Relaxed structures from a DFT study of an O vacancy near the interface of GeO2 on Ge(111)

They can include metastable forms and reference structures, such as a clean host or a free molecule. Learned potentials proposed many of the starting structures, and made any amorphous part.

A periodic cell (Ge119H4O63), relaxed in HSE06:
186
Lattice="12.0419 0 0 -2.007 10.4286 0 0.332 0.7601 27.855" pbc="T T T"
Ge 4.231 0.208 0.768
Ge 6.195 3.693 0.787
Ge 4.113 7.221 0.88
Ge 11.947 0.301 1.008
Ge 2.1 3.637 0.963
Ge -0.009 7.164 0.954
Ge 10.131 3.759 1.115
Ge 8.164 0.249 1.173
Ge 8.179 7.269 1.225
Ge 0.053 9.562 1.484
Ge 4.169 2.527 1.617
Ge 2.09 6.032 1.616
Ge 6.099 6.026 1.631
Ge 8.111 2.591 1.838
Ge 4.109 9.476 1.79
Ge 0.083 2.579 1.855
Ge 10.122 6.033 1.98
Ge 8.1 9.531 2.058
Ge 4.132 2.531 4.116
Ge 2.079 6.02 4.114
Ge 6.104 6.008 4.131
Ge 0.084 9.527 4.055
Ge 4.103 9.501 4.236
Ge 0.095 2.557 4.286
Ge 8.1 2.587 4.28
Ge 10.128 6.018 4.393
Ge 8.115 9.511 4.445
Ge 2.118 1.38 4.997
Ge 6.097 1.391 5.045
Ge 4.082 4.854 4.954
Ge 2.059 8.339 4.973
Ge 10.105 1.434 5.11
Ge 0.121 4.865 5.095
Ge 8.063 4.89 5.108
Ge 6.073 8.297 5.07
Ge 10.166 8.366 5.102
Ge 4.075 4.846 7.432
Ge 2.106 1.373 7.477
Ge 6.101 1.391 7.496
Ge 10.102 1.42 7.541
Ge 0.103 4.842 7.542
Ge 2.07 8.327 7.461
Ge 6.078 8.306 7.521
Ge 8.062 4.876 7.559
Ge 10.134 8.348 7.562
Ge 12.109 0.256 8.323
Ge 2.109 3.678 8.347
Ge 6.039 3.698 8.339
Ge 10.086 3.735 8.345
Ge 4.06 7.142 8.307
Ge 0.086 7.155 8.336
Ge 2.097 10.646 8.297
Ge 6.092 10.64 8.304
Ge 8.087 7.19 8.377
Ge 2.113 3.676 10.826
Ge 6.013 3.679 10.803
Ge 10.06 3.729 10.793
Ge 0.074 7.136 10.776
Ge 4.076 7.129 10.775
Ge 2.118 10.639 10.751
Ge 6.105 10.636 10.755
Ge 10.093 10.696 10.774
Ge 8.066 7.174 10.853
Ge 0.073 9.489 11.43
Ge 8.025 2.528 11.542
Ge 0.039 2.604 11.588
Ge 10.088 6.035 11.648
Ge 4.112 9.448 11.557
Ge 8.102 9.509 11.644
Ge 2.074 6 11.655
Ge 6.041 5.972 11.692
Ge 4.066 2.461 11.753
Ge 0.08 9.449 13.819
Ge 8.02 2.524 13.973
Ge 0.043 2.651 14.037
Ge 4.178 9.407 14.001
Ge 2.061 6.019 14.13
Ge 10.061 6.015 14.11
Ge 8.128 9.512 14.123
Ge 6.029 5.885 14.188
Ge 4.056 2.355 14.291
Ge 10.049 1.477 14.721
Ge 2.083 8.418 14.724
Ge 1.875 1.242 14.773
Ge 10.182 8.36 14.79
Ge 8.086 4.782 14.858
Ge 6.164 8.233 14.87
Ge 6.167 1.2 14.963
Ge 3.947 4.692 15.013
Ge 0.029 4.954 14.976
O 1.18 0.985 16.405
O 9.755 1.958 16.41
H 8.213 4.687 16.374
O 1.919 8.881 16.45
O 10.608 8.524 16.529
O 6.447 0.582 16.633
O 6.481 8.2 16.636
O 3.684 4.431 16.753
O 4.004 7.202 17.224
Ge 0.259 5.371 17.425
Ge -1.347 10.048 17.369
O 6.235 5.578 17.801
Ge 5.644 7.218 17.808
Ge 2.483 7.886 17.763
O 9.057 10.333 17.921
Ge 10.052 1.327 17.991
O 1.315 6.646 18.007
O 6.357 2.845 18.088
O 1.138 3.972 18.062
Ge 2.872 3.854 18.165
O 10.757 5.727 18.16
Ge 6.783 1.149 18.261
O 3.188 2.149 18.343
O 8.482 1.006 18.696
O -0.166 9.98 18.656
O 10.961 2.57 18.807
Ge 6.796 4.323 18.874
O 8.513 4.407 19.064
O 8.55 7.244 19.214
O 2.793 8.715 19.24
Ge 2.492 0.975 19.449
Ge 9.528 5.798 19.373
O 5.83 7.904 19.396
O 3.476 4.785 19.523
Ge 3.367 10.232 19.91
Ge 11.784 2.544 20.343
Ge 7.36 7.972 20.264
O 3.871 0.564 20.422
O 1.204 1.609 20.416
O 7.711 9.656 20.436
O 6.101 4.296 20.471
O 0.234 4.119 20.869
Ge 4.447 4.581 20.945
O 10.047 5.802 21.02
O 10.558 1.891 21.397
O 4.187 9.867 21.411
O 0.581 6.784 21.634
O 7.208 7.053 21.748
Ge -0.499 5.394 21.82
Ge 7.963 10.731 21.774
O 3.881 3.255 21.916
O 4.492 6.037 21.889
O 0.259 9.599 22.522
O 9.276 9.965 22.629
O 6.488 10.899 22.67
Ge 5.85 6.679 22.785
Ge 0.918 8.001 22.817
Ge 3.995 9.216 23.018
O 2.614 8.15 23.1
H 11.29 5.002 23.253
O 2.023 1.849 23.463
Ge 3.326 3 23.535
O 5.315 8.173 23.49
H 8.683 0.703 23.588
Ge 0.059 10.604 23.939
O 6.296 5.481 24.013
O 2.718 4.488 24.212
O 0.014 7.55 24.255
Ge 9.215 9.768 24.337
O 4.023 10.45 24.265
O 4.59 2.438 24.611
O 8.786 8.113 24.567
O -1.285 10.222 24.956
O 8.033 10.871 24.99
O 1.355 10.313 25.072
Ge 4.822 0.811 25.24
O 10.035 3.115 25.745
Ge 2.89 5.107 25.827
O -0.168 5.216 25.814
Ge 6.134 5.502 25.762
Ge 0.438 6.853 25.771
O 9.163 5.746 25.932
O 2.159 6.683 25.923
Ge 8.467 7.324 26.065
O 4.495 5.521 26.301
O 6.76 7.048 26.286
Ge 10.165 1.495 26.373
Ge 10.381 4.637 26.545
O 5.182 0.898 26.931
O 6.802 4.291 26.854
O 2.29 4.036 27.059
O -0.141 7.822 27.079
O 11.697 1.324 27.19
H 4.421 8.127 27.217
O 8.742 1.042 27.264
O 8.92 8.372 27.362

A periodic cell (Ge238H8O127, charge +2), relaxed in HSE06:
373
Lattice="10.0349 10.4286 0 -14.0489 10.4286 0 0.332 0.7601 27.855" pbc="T T T"
Ge -9.824 10.622 0.801
Ge -7.851 14.095 0.813
Ge 4.201 14.103 0.794
Ge -7.923 7.195 0.873
Ge 4.11 7.199 0.886
Ge 2.192 10.636 0.869
Ge -0.122 0.281 0.996
Ge 2.12 3.588 0.986
Ge -0.011 7.134 1.009
Ge -2.06 10.701 1.03
Ge 0.104 14.046 0.981
Ge -1.986 17.567 0.982
Ge -1.946 3.729 1.139
Ge -5.851 10.634 1.117
Ge -3.916 14.172 1.139
Ge -3.861 7.261 1.197
Ge 6.135 10.647 1.2
Ge -5.859 17.674 1.22
Ge -11.998 9.548 1.479
Ge -5.925 6.013 1.624
Ge 2.102 5.996 1.615
Ge 0.061 9.529 1.555
Ge -7.938 16.44 1.629
Ge 0.109 16.441 1.631
Ge -9.862 12.931 1.669
Ge 2.176 12.96 1.66
Ge 0.077 2.558 1.841
Ge 4.103 9.449 1.815
Ge -7.907 9.459 1.766
Ge -5.921 12.977 1.82
Ge -1.911 12.99 1.857
Ge 6.094 12.988 1.876
Ge -1.935 6.013 1.99
Ge -3.911 16.453 1.991
Ge -3.916 9.516 2.052
Ge 8.098 9.506 2.06
Ge -5.927 6.007 4.125
Ge 2.082 6.009 4.115
Ge -11.964 9.528 4.056
Ge 0.089 9.516 4.102
Ge 2.134 12.968 4.148
Ge -7.949 16.432 4.133
Ge 0.085 16.447 4.117
Ge -7.924 9.499 4.218
Ge -9.913 12.954 4.155
Ge 0.089 2.553 4.28
Ge 4.1 9.494 4.258
Ge -5.94 12.994 4.266
Ge -1.908 12.979 4.286
Ge 6.09 13.004 4.312
Ge -1.919 6.011 4.401
Ge -3.917 9.503 4.44
Ge 8.112 9.503 4.45
Ge -3.919 16.448 4.4
Ge 4.086 4.856 4.967
Ge -9.969 8.348 4.952
Ge 2.073 8.327 4.988
Ge -11.934 11.812 5.008
Ge -7.934 11.816 5.046
Ge 0.121 11.815 5.004
Ge 2.095 15.296 4.955
Ge -3.971 4.888 5.117
Ge 0.127 4.864 5.086
Ge -5.953 8.299 5.059
Ge 6.08 8.294 5.077
Ge -1.87 8.358 5.111
Ge 4.096 11.816 5.069
Ge -3.929 11.853 5.103
Ge 8.107 11.855 5.117
Ge -5.978 15.31 5.087
Ge -1.873 15.298 5.072
Ge -3.877 18.799 5.109
Ge 4.061 4.855 7.445
Ge -9.97 8.347 7.441
Ge 2.077 15.296 7.42
Ge 0.106 4.859 7.534
Ge -5.964 8.32 7.508
Ge 2.073 8.336 7.47
Ge 6.07 8.315 7.528
Ge -11.956 11.819 7.493
Ge -7.942 11.835 7.493
Ge 0.1 11.822 7.478
Ge 4.094 11.83 7.518
Ge -3.938 11.851 7.532
Ge -5.991 15.315 7.538
Ge -1.895 15.294 7.508
Ge -3.975 4.891 7.566
Ge -1.905 8.354 7.566
Ge 8.093 11.853 7.551
Ge -3.918 18.791 7.572
Ge 0.065 0.271 8.346
Ge -1.937 3.75 8.329
Ge -7.978 7.163 8.286
Ge 0.099 7.171 8.338
Ge 4.062 7.152 8.316
Ge 6.096 10.648 8.319
Ge -9.939 10.67 8.276
Ge -5.941 10.653 8.288
Ge -1.922 10.692 8.315
Ge 2.097 10.662 8.293
Ge 0.111 14.142 8.317
Ge -8.008 14.151 8.329
Ge -3.945 14.183 8.282
Ge 4.041 14.152 8.333
Ge -1.908 17.603 8.318
Ge 2.096 3.699 8.376
Ge -3.951 7.212 8.37
Ge -5.962 17.631 8.368
Ge -7.974 7.154 10.748
Ge -9.924 10.677 10.724
Ge -5.943 10.663 10.732
Ge 2.104 10.678 10.742
Ge -3.967 14.192 10.711
Ge -1.959 3.772 10.775
Ge 4.066 7.142 10.783
Ge -3.98 7.22 10.842
Ge 0.091 7.17 10.779
Ge 6.095 10.647 10.776
Ge -1.932 10.71 10.765
Ge 10.079 10.712 10.805
Ge -8.044 14.151 10.791
Ge 0.103 14.166 10.785
Ge 4.005 14.159 10.792
Ge -5.999 17.618 10.847
Ge -1.922 17.593 10.758
Ge 2.081 3.709 10.873
Ge -11.951 9.52 11.403
Ge -5.99 13.012 11.436
Ge -7.935 9.469 11.517
Ge 0.095 9.514 11.464
Ge 4.082 9.465 11.541
Ge 6.047 13.005 11.466
Ge -1.949 13.062 11.506
Ge -1.943 6.089 11.612
Ge -3.933 9.56 11.625
Ge -3.955 16.487 11.586
Ge 0.014 2.615 11.655
Ge -5.998 6.029 11.683
Ge 2.076 6.045 11.71
Ge 8.095 9.516 11.673
Ge -9.986 12.932 11.731
Ge 2.048 12.953 11.698
Ge -8.014 16.437 11.72
Ge 0.076 16.475 11.673
Ge -11.962 9.5 13.787
Ge -6.01 13.051 13.838
Ge 0.097 9.495 13.868
Ge -1.967 13.11 13.933
Ge 5.989 13.073 13.881
Ge -7.905 9.447 13.952
Ge 4.112 9.441 13.983
Ge -4.01 16.461 14.032
Ge -0.01 2.689 14.142
Ge -1.984 6.109 14.06
Ge -3.932 9.597 14.099
Ge -6.034 5.993 14.183
Ge 2.056 6.087 14.213
Ge 8.098 9.497 14.175
Ge 1.992 12.917 14.213
Ge -8.061 16.361 14.237
Ge 0.023 16.522 14.167
Ge -10.018 12.842 14.257
Ge -7.846 11.728 14.73
Ge -0.128 11.746 14.732
Ge 4.102 11.743 14.717
Ge 7.94 11.907 14.703
Ge -3.999 12 14.658
Ge -3.83 18.788 14.737
Ge -3.952 4.904 14.8
Ge -9.977 8.494 14.79
Ge -1.881 8.45 14.785
Ge -12.175 11.703 14.779
Ge -5.975 15.266 14.82
Ge -5.887 8.35 14.868
Ge 6.076 8.292 14.925
Ge 2.068 8.486 14.913
Ge -2.015 15.383 14.896
Ge -0.006 5.031 14.979
Ge 1.948 15.227 15.031
Ge 3.926 4.715 15.074
H -3.744 4.813 16.301
O -7.22 11.189 16.317
O -4.102 12.607 16.335
H -5.793 15.118 16.326
O 4.514 11.282 16.449
O -12.771 11.362 16.441
O -0.758 11.518 16.396
O -3.224 18.856 16.446
O -1.487 8.628 16.542
O -10.075 8.956 16.533
O -5.522 8.362 16.63
O 7.399 12.102 16.556
O 6.118 8.392 16.72
O 1.975 8.974 16.66
O 3.692 4.387 16.816
O 1.838 14.884 16.783
O -7.954 7.314 17.273
Ge -1.329 10.164 17.343
Ge -1.782 15.73 17.327
Ge -3.215 20.36 17.311
Ge 0.139 5.412 17.421
Ge 5.69 12.097 17.374
O 9.087 10.043 17.647
O -0.476 16.869 17.616
O 3.763 7.162 17.702
O 5.111 13.669 17.661
O -7.883 16.153 17.712
O -5.606 5.779 17.822
Ge -6.314 7.376 17.823
Ge -9.541 7.85 17.779
Ge 5.476 7.312 17.928
Ge -7.09 11.768 17.936
Ge -3.909 11.989 17.933
O -7.729 13.39 17.866
O 1.107 4.067 18.043
Ge 2.24 7.933 18.04
O -2.908 10.56 17.975
O -0.874 14.342 17.961
O -1.481 5.555 18.093
O 0.937 6.815 18.102
Ge 8.159 11.401 18.099
Ge 0.858 14.42 18.136
Ge 2.825 3.869 18.223
O -3.136 16.304 18.266
O 1.245 12.73 18.431
O -10.961 12.593 18.495
O -0.111 10.081 18.61
O -5.487 11.675 18.589
O -0.894 2.237 18.719
O -12.279 9.958 18.746
O 6.502 11.3 18.709
Ge -7.292 14.843 18.701
O -5.563 14.92 18.793
Ge -5.063 4.499 18.859
O -8.05 10.691 18.868
O -3.157 13.259 18.857
O -5.421 17.706 19.182
O -3.364 7.517 19.263
Ge -4.508 16.211 19.307
O -6.172 7.97 19.445
O -9.523 8.422 19.413
Ge 0.396 11.569 19.389
Ge -2.414 6.063 19.471
O 5.855 7.895 19.52
O 1.333 15.356 19.542
O 3.405 4.795 19.6
Ge -11.624 11.374 19.56
O -3.548 4.743 19.663
O 2.365 8.527 19.693
Ge -8.929 9.909 20.116
O 3.917 14.376 20.109
Ge -4.646 8.127 20.293
O -0.967 12.039 20.333
O -7.931 14.746 20.32
Ge -6.606 18.382 20.258
Ge -0.304 2.431 20.362
O 7.807 9.659 20.387
O -4.46 9.838 20.42
Ge -2.336 13.095 20.383
O 1.648 11.152 20.543
O 1.16 1.544 20.591
O -10.313 10.863 20.568
O 0.037 4.08 20.687
Ge 2.448 14.981 20.818
O -1.537 6.347 20.94
Ge -9.546 15.008 20.928
Ge 2.219 9.626 20.995
O -1.724 14.59 20.994
O -4.113 16.014 20.976
O 8.399 12.313 21.334
O -3.551 12.441 21.45
O -7.961 9.688 21.531
O -1.637 17.287 21.645
O -6.67 17.444 21.735
Ge -0.419 5.328 21.805
O -4.74 7.169 21.767
Ge 7.892 10.707 21.779
Ge -4.116 10.838 21.788
O 1.902 13.691 21.837
O 2.702 16.411 21.757
O 4.648 6.023 21.897
O 1.078 6.293 21.912
O 3.667 9.728 21.924
O -10.069 13.687 21.929
Ge -2.616 15.835 21.855
O 0.947 9.161 22.376
O -2.759 9.972 22.491
O 6.372 10.813 22.607
O -1.797 20.022 22.617
O 9.219 10.014 22.653
Ge -6.08 6.645 22.771
O -5.553 10.909 22.754
Ge -8.001 17.014 22.783
Ge -1.199 18.405 22.89
Ge 1.344 7.485 23.111
Ge -8.122 9.044 23.145
H -0.917 4.86 23.15
O -9.523 8.005 23.155
O 0.286 11.96 23.174
H -2.91 15.478 23.29
Ge 4.139 8.98 23.447
Ge 1.452 13.258 23.433
O 5.624 8.115 23.514
H 6.526 11.024 23.54
O -11.976 12.301 23.466
Ge -10.645 13.418 23.541
O -6.773 8.026 23.565
O 2.954 7.69 23.66
H -5.355 11.193 23.653
Ge 0.352 10.35 23.762
O -5.612 5.427 23.97
Ge -12.001 10.645 24
O -7.59 15.815 24.011
O 2.782 4.471 24.237
Ge -2.717 9.711 24.19
O 0.693 14.593 24.242
O 0.129 7.393 24.327
O -2.063 17.922 24.33
O -8.062 10.288 24.372
O 2.771 12.642 24.41
Ge -4.864 20.215 24.362
O -3.254 8.107 24.51
O -1.045 9.889 24.619
O -9.383 12.812 24.592
O -5.198 18.535 24.567
O 4.272 10.191 24.698
O 1.587 10.089 24.936
O -3.738 10.911 24.912
O 7.947 10.834 25.001
O -3.349 20.751 24.98
O -10.731 10.335 25.152
Ge 2.94 11.146 25.312
Ge -9.23 11.201 25.289
O -2.113 3.084 25.744
Ge -5.842 5.449 25.723
O -3.956 13.487 25.797
Ge 0.908 15.378 25.785
Ge -7.826 15.889 25.759
O 0.205 16.969 25.791
Ge -1.518 17.191 25.794
Ge 2.971 5.046 25.87
O -0.193 5.098 25.911
O -2.843 5.77 25.864
Ge 0.419 6.719 25.924
O -2.118 15.557 25.869
O -4.819 16.137 25.898
Ge -3.577 7.333 26.023
O 2.131 6.554 26.116
Ge -5.503 17.721 26.058
O 4.563 5.6 26.208
O -5.281 7.026 26.234
O 2.535 15.789 26.171
O -7.208 17.438 26.277
Ge -3.736 11.858 26.372
Ge 8.074 11.895 26.383
Ge -1.754 4.586 26.573
Ge -3.638 15.023 26.577
O -7.237 14.672 26.877
O 4.873 14.716 26.864
O -8.855 11.345 26.967
O 3.005 11.473 26.986
O 2.455 3.919 27.082
O -0.166 7.8 27.124
O 0.327 14.389 27.086
O -2.038 18.196 27.095
O -0.425 1.328 27.197
H -7.622 8.063 27.205
H 4.424 8.119 27.224
O -5.163 11.334 27.22
O -2.194 11.644 27.16
O -3.125 8.366 27.328
O 6.659 11.441 27.283
O -5.062 18.763 27.363

A periodic cell (Ge238H8O127, charge +1, net moment 1 μB), relaxed in HSE06:
373
Lattice="10.0349 10.4286 0 -14.0489 10.4286 0 0.332 0.7601 27.855" pbc="T T T"
Ge -9.843 10.623 0.802
Ge 2.193 10.649 0.844
Ge -7.865 14.107 0.815
Ge 4.178 14.1 0.809
Ge -7.934 7.204 0.877
Ge 4.094 7.207 0.881
Ge -0.139 0.283 0.991
Ge 2.107 3.587 0.966
Ge -0.022 7.125 1.016
Ge -2.117 10.715 1.012
Ge 0.089 14.047 0.962
Ge -2.015 17.572 0.985
Ge -3.942 14.172 1.138
Ge -1.968 3.732 1.157
Ge -3.873 7.261 1.211
Ge 6.116 10.637 1.198
Ge -5.906 10.656 1.175
Ge -5.875 17.686 1.222
Ge 0.036 9.54 1.494
Ge -12.016 9.551 1.48
Ge -5.938 6.014 1.625
Ge 2.094 5.994 1.607
Ge 0.091 16.445 1.613
Ge -7.953 16.451 1.626
Ge -9.876 12.936 1.66
Ge 2.154 12.962 1.665
Ge 0.064 2.562 1.828
Ge -7.944 9.457 1.796
Ge 4.08 9.451 1.822
Ge -1.929 12.998 1.846
Ge -5.946 12.998 1.853
Ge 6.077 12.981 1.876
Ge -1.946 6.017 2.009
Ge -3.933 16.454 1.994
Ge -3.951 9.519 2.056
Ge 8.085 9.515 2.067
Ge -5.938 6.007 4.127
Ge 2.078 6.007 4.104
Ge -11.971 9.526 4.054
Ge 0.074 9.523 4.06
Ge -9.919 12.953 4.145
Ge 2.12 12.971 4.147
Ge -7.956 16.436 4.128
Ge 0.074 16.447 4.106
Ge -7.942 9.496 4.24
Ge 0.089 2.552 4.264
Ge 4.091 9.494 4.259
Ge -5.954 13.009 4.288
Ge -1.918 12.986 4.276
Ge 6.082 13.001 4.308
Ge -1.931 6.011 4.412
Ge -3.933 9.506 4.442
Ge -3.93 16.45 4.402
Ge 8.109 9.507 4.453
Ge 4.081 4.854 4.957
Ge -9.983 8.341 4.962
Ge 2.055 8.33 4.968
Ge -11.937 11.81 4.996
Ge 0.108 11.814 4.992
Ge 2.083 15.299 4.955
Ge -3.983 4.885 5.118
Ge 0.122 4.862 5.073
Ge -5.964 8.296 5.068
Ge 6.076 8.297 5.072
Ge -1.878 8.365 5.099
Ge -7.945 11.817 5.052
Ge 4.086 11.818 5.062
Ge -3.939 11.861 5.096
Ge 8.107 11.861 5.106
Ge -5.989 15.322 5.099
Ge -1.882 15.302 5.071
Ge -3.882 18.8 5.112
Ge 4.063 4.848 7.43
Ge -9.973 8.339 7.45
Ge 2.072 15.296 7.42
Ge 0.108 4.853 7.516
Ge -5.967 8.314 7.517
Ge 2.065 8.334 7.451
Ge 6.074 8.314 7.518
Ge -11.951 11.811 7.477
Ge -7.946 11.83 7.496
Ge 0.093 11.821 7.467
Ge 4.093 11.833 7.506
Ge -3.948 11.857 7.522
Ge 8.104 11.858 7.535
Ge -5.991 15.321 7.546
Ge -1.897 15.294 7.508
Ge -3.977 4.888 7.566
Ge -1.911 8.356 7.554
Ge -3.915 18.792 7.575
Ge 0.073 0.274 8.341
Ge -1.933 3.751 8.321
Ge 4.061 7.148 8.285
Ge -7.98 7.158 8.3
Ge 0.092 7.165 8.317
Ge -5.942 10.65 8.288
Ge -9.94 10.662 8.277
Ge -1.935 10.696 8.296
Ge 2.096 10.662 8.273
Ge 6.106 10.654 8.286
Ge -8.007 14.148 8.323
Ge 0.109 14.138 8.319
Ge -3.946 14.186 8.287
Ge 4.038 14.152 8.331
Ge -1.909 17.599 8.33
Ge 2.097 3.687 8.351
Ge -3.95 7.207 8.374
Ge -5.96 17.635 8.372
Ge 4.078 7.132 10.744
Ge -9.917 10.667 10.725
Ge -5.937 10.655 10.733
Ge -1.948 10.714 10.737
Ge 2.112 10.673 10.717
Ge 6.119 10.655 10.732
Ge -3.962 14.193 10.718
Ge 2.091 3.689 10.839
Ge -1.948 3.77 10.765
Ge -7.971 7.145 10.766
Ge 0.089 7.16 10.754
Ge 10.096 10.719 10.801
Ge -8.033 14.144 10.78
Ge 0.107 14.158 10.79
Ge 4.008 14.156 10.789
Ge -5.986 17.623 10.848
Ge -1.914 17.586 10.771
Ge -3.974 7.209 10.85
Ge -11.944 9.515 11.413
Ge 0.08 9.517 11.392
Ge -5.982 13.004 11.435
Ge 6.057 13.005 11.444
Ge -7.928 9.464 11.527
Ge 4.116 9.463 11.47
Ge -1.946 13.056 11.513
Ge 2.085 6.02 11.646
Ge -1.934 6.078 11.622
Ge -3.929 9.55 11.63
Ge -3.947 16.488 11.603
Ge 0.025 2.621 11.662
Ge -5.992 6.019 11.701
Ge 8.111 9.531 11.654
Ge -9.974 12.926 11.715
Ge 2.058 12.94 11.694
Ge -8.003 16.432 11.696
Ge 0.081 16.463 11.696
Ge -11.946 9.5 13.799
Ge 0.08 9.492 13.775
Ge -5.99 13.038 13.836
Ge 4.169 9.421 13.893
Ge -1.951 13.094 13.943
Ge 5.998 13.065 13.856
Ge -7.891 9.443 13.966
Ge -1.964 6.093 14.077
Ge 2.079 6.052 14.125
Ge 8.126 9.527 14.148
Ge -3.922 9.581 14.108
Ge -3.991 16.464 14.054
Ge 0.013 2.714 14.159
Ge -6.028 5.974 14.21
Ge -9.994 12.851 14.236
Ge 2.017 12.889 14.21
Ge -8.032 16.361 14.205
Ge 0.03 16.504 14.198
Ge 2.088 8.457 14.664
Ge -7.831 11.728 14.741
Ge -0.102 11.721 14.714
Ge 4.133 11.701 14.681
Ge 7.955 11.935 14.708
Ge -3.985 11.982 14.665
Ge -3.822 18.803 14.75
Ge -3.939 4.881 14.809
Ge -1.859 8.439 14.768
Ge -9.964 8.488 14.803
Ge -12.148 11.717 14.77
Ge -5.958 15.256 14.811
Ge -5.88 8.334 14.886
Ge 6.136 8.291 14.879
Ge -2.009 15.361 14.928
Ge 3.956 4.726 15.043
Ge 0.038 5.063 15.012
Ge 1.952 15.191 15.057
H -3.739 4.744 16.314
O -7.209 11.214 16.334
O -4.115 12.57 16.344
H -5.792 15.099 16.317
O 1.97 8.944 16.38
O 4.625 11.168 16.369
O -12.718 11.398 16.442
O -0.714 11.49 16.377
O -1.419 8.608 16.505
O -10.062 8.97 16.539
O 7.396 12.199 16.55
O -3.262 18.904 16.47
O 6.331 8.342 16.664
O -5.543 8.354 16.65
O 3.713 4.316 16.763
O 1.817 14.807 16.794
O 3.925 7.123 17.286
O -7.977 7.3 17.294
Ge -1.272 10.135 17.334
Ge -3.214 20.417 17.317
Ge 5.663 12.088 17.362
Ge -1.776 15.697 17.367
Ge 0.28 5.538 17.459
O 4.846 13.56 17.641
O -0.517 16.893 17.57
Ge 2.478 8.001 17.747
O 9.101 10.174 17.661
O -7.803 16.075 17.668
O -5.672 5.748 17.795
Ge 5.583 7.257 17.81
Ge -6.337 7.364 17.842
Ge -9.562 7.848 17.788
O -2.883 10.497 17.915
Ge -3.879 11.927 17.93
Ge -7.066 11.723 17.977
O -7.731 13.332 18.01
O -0.852 14.328 18.006
O 1.164 4.14 18.086
O -1.317 5.73 18.147
O 1.204 6.885 18.115
Ge 8.181 11.545 18.097
Ge 2.879 3.892 18.219
Ge 0.88 14.325 18.175
O -3.119 16.282 18.319
O -10.94 12.619 18.516
O 1.265 12.653 18.504
O -0.083 10.023 18.607
O -5.452 11.602 18.602
O -0.871 2.376 18.728
O -12.265 9.988 18.745
O 6.531 11.396 18.715
Ge -7.243 14.821 18.745
O -3.093 13.182 18.84
O -5.513 14.873 18.83
Ge 4.913 14.874 18.797
O -8.009 10.588 18.865
O 2.991 9.021 19.042
O -3.441 7.39 19.24
O -5.437 17.66 19.248
O -3.476 4.563 19.32
Ge -2.443 5.972 19.441
O 5.846 7.806 19.438
O -9.572 8.406 19.428
Ge -4.492 16.186 19.363
O 3.518 4.847 19.547
O -6.184 7.958 19.463
Ge 0.477 11.444 19.486
O 1.384 15.307 19.54
Ge -11.614 11.401 19.568
Ge -8.941 9.881 20.124
O 3.994 14.461 20.203
Ge -4.651 8.065 20.312
Ge -6.661 18.374 20.261
Ge -0.285 2.497 20.387
O 7.76 9.65 20.352
O -4.336 9.754 20.447
O -0.913 11.975 20.373
Ge -2.281 13.024 20.377
O -7.868 14.846 20.373
O 1.157 1.564 20.584
O -10.295 10.883 20.564
O 1.707 10.941 20.59
Ge 2.417 9.338 20.684
O 0.108 4.114 20.811
Ge 2.45 14.942 20.862
Ge -9.51 15.05 20.935
O -1.817 6.12 21.042
O -1.709 14.547 20.968
O -4.098 15.997 21.033
O 8.397 12.311 21.29
O -3.54 12.403 21.412
O -7.995 9.644 21.55
O 3.829 9.581 21.735
Ge 7.883 10.704 21.736
O -1.605 17.226 21.673
O -4.771 7.105 21.777
Ge -4.086 10.805 21.803
O 2.649 16.375 21.817
O -6.775 17.572 21.81
Ge -0.49 5.366 21.883
O 4.591 6.051 21.925
O 0.799 6.576 21.878
O 1.864 13.649 21.86
O -10.045 13.703 21.9
Ge -2.582 15.769 21.874
O -2.749 10.036 22.628
O 9.219 10.017 22.611
O 6.379 10.796 22.586
O -1.774 19.983 22.603
O 0.43 9.401 22.707
O -5.575 10.89 22.687
Ge -6.108 6.611 22.796
Ge 5.955 6.65 22.847
Ge -1.196 18.362 22.91
Ge 1.003 7.785 23.107
H -0.883 4.854 23.246
O -9.527 7.968 23.22
Ge -8.132 9.013 23.169
H -2.846 15.387 23.308
Ge 3.972 9.004 23.375
O 0.096 12.154 23.421
O -11.936 12.28 23.413
H 6.526 11.033 23.512
Ge 1.372 13.342 23.489
Ge -10.616 13.41 23.514
O -6.771 8.011 23.583
H -5.412 11.117 23.611
O 2.644 7.891 23.651
O 5.402 8.066 23.686
O -5.632 5.413 24.01
Ge 0.124 10.526 24.026
Ge -11.987 10.632 23.967
O -7.62 15.848 24.027
O 2.809 4.449 24.226
O 0.739 14.803 24.206
Ge -2.82 9.773 24.328
O -2.088 17.902 24.341
Ge -4.871 20.234 24.322
O -0.069 7.325 24.401
O -8.059 10.265 24.389
O -3.298 8.128 24.541
O 2.678 12.775 24.513
O 4.081 10.292 24.555
O -9.359 12.791 24.564
O -5.232 18.564 24.561
O -3.349 20.76 24.934
O -1.266 10.148 24.973
O -3.993 10.879 24.986
O 7.952 10.857 24.972
O -10.736 10.329 25.142
O 1.365 10.325 25.232
Ge -9.231 11.19 25.286
Ge 2.846 11.234 25.344
O -2.159 3.074 25.776
Ge -5.859 5.457 25.757
O -4.056 13.527 25.77
Ge 0.913 15.46 25.805
Ge -7.845 15.914 25.774
Ge -1.564 17.196 25.825
Ge 2.962 5.04 25.855
O -2.809 5.773 25.872
Ge 0.394 6.663 25.929
O -2.14 15.553 25.901
O -4.823 16.191 25.898
O 0.162 17.029 25.905
O -0.164 5.017 25.991
Ge -3.561 7.324 26.045
O 2.114 6.538 26.101
Ge -5.528 17.763 26.061
O 4.549 5.585 26.244
O 2.522 15.901 26.239
O -5.259 7.01 26.287
O -7.226 17.459 26.304
Ge -3.895 11.906 26.387
Ge 8.063 11.879 26.382
Ge -1.758 4.568 26.599
Ge -3.684 15.037 26.574
O -7.228 14.699 26.885
O 4.84 14.702 26.881
O -8.878 11.342 26.97
O 3.16 11.498 27.019
O 2.461 3.903 27.071
O 0.348 14.402 27.064
O -2.122 18.203 27.11
O -0.428 1.313 27.186
O -0.195 7.715 27.161
H -7.621 8.102 27.213
H 4.412 8.132 27.22
O -2.355 11.741 27.19
O -5.315 11.428 27.268
O 6.666 11.384 27.286
O -3.122 8.367 27.35
O -5.09 18.802 27.37
